First-principles data

r2SCAN meta-GGA gives the (102) B2MoNi surface in Pnma (without spin polarization) a vacuum work function of 4.14 eV.
r2SCAN meta-GGA predicts that the (21-30) ReSc2Tc3 surface in P63/mmc has a vacuum work function of 3.90 eV.
r2SCAN meta-GGA gives the (111) GeIrMo6 surface in Pm-3 a vacuum work function of 4.37 eV.
r2SCAN meta-GGA gives the (010) surface of TaW3 in Immm a vacuum work function of 4.78 eV.
r²SCAN+rVV10 predicts that the (110) LiPtSc surface in Cmcm has a vacuum work function of 2.75 eV.
r2SCAN meta-GGA predicts that the (321) AlNb6Pt surface in Pm-3 has a vacuum work function of 3.83 eV.
r2SCAN meta-GGA gives the (041) B4LaRu surface in Pbam a vacuum work function of 3.58 eV.
DFT-LDA predicts that the (0001) surface of U4WMo in P6/mmm has a vacuum work function of 4.20 eV.
r2SCAN meta-GGA gives the (110) NbTi surface in Cmmm a vacuum work function of 3.99 eV.
r2SCAN meta-GGA predicts that the (112) CaCd2Cu4 surface in I4/mmm has a vacuum work function of 3.83 eV.
r²SCAN+rVV10 predicts that the (001) Al2La3O7 surface in I4/mmm has a vacuum work function of 2.96 eV.
r2SCAN meta-GGA gives the (011) surface of ScPtCd in Cmcm a vacuum work function of 3.88 eV.
r2SCAN meta-GGA predicts that the (0001) HK2 surface in P-3m1 has a vacuum work function of 3.01 eV.
r²SCAN+rVV10 predicts that the (114) surface of Ta2W3Si10 in I4/mmm has a vacuum work function of 4.22 eV.
r2SCAN meta-GGA gives the (11-20) BiIrTe6 surface in R-3 a vacuum work function of 5.26 eV.
r2SCAN meta-GGA predicts that the (01-12) N3ScTi2 surface in P-3m1 has a vacuum work function of 2.48 eV.
r2SCAN meta-GGA gives the (101) surface of OsGeSi in Cmce a vacuum work function of 4.82 eV.
r2SCAN meta-GGA predicts that the (001) BeSi2Tc5 surface in I4/mcm has a vacuum work function of 4.56 eV.
r2SCAN meta-GGA gives the (001) B2Mn5Si surface in I4/mcm a vacuum work function of 4.60 eV.
r2SCAN meta-GGA predicts that the (110) delta′-Al3Li surface in Pm-3m has a vacuum work function of 3.96 eV.
r2SCAN meta-GGA gives the (101) surface of MgNiSi in Pnma (no spin) a vacuum work function of 3.59 eV.
r2SCAN meta-GGA gives the (131) NO5Sc6 surface in C2/m a vacuum work function of 2.47 eV.
r2SCAN meta-GGA gives the (001) CaIrRh surface in P4122 a vacuum work function of 3.73 eV.
r2SCAN meta-GGA predicts that the (311) AsMg4Si surface in Cmmm has a vacuum work function of 3.80 eV.
r2SCAN meta-GGA gives the (102) surface of Sr3BiF4 in P4/mmm a vacuum work function of 2.60 eV.
r²SCAN+rVV10 gives the (112) Fe2SnTa2Te surface in P-4m2 (without spin polarization) a vacuum work function of 4.28 eV.
DFT (PBEsol) predicts that the (100) H3Pd4 surface in Cmmm has a vacuum work function of 5.18 eV.
r2SCAN meta-GGA gives the (321) surface of LiLaMg2 in Fm-3m a vacuum work function of 2.96 eV.
r2SCAN meta-GGA predicts that the (001) Pt5Si3 surface in Fmmm has a vacuum work function of 4.45 eV.
r²SCAN+rVV10 gives the (201) Sc4SeTe4 surface in C2/m a vacuum work function of 4.04 eV.
r²SCAN+rVV10 gives the (10-11) Al6LiSi surface in R-3m a vacuum work function of 3.92 eV.
r2SCAN meta-GGA predicts that the (130) surface of Y4InAlSi4 in P4/m has a vacuum work function of 3.51 eV.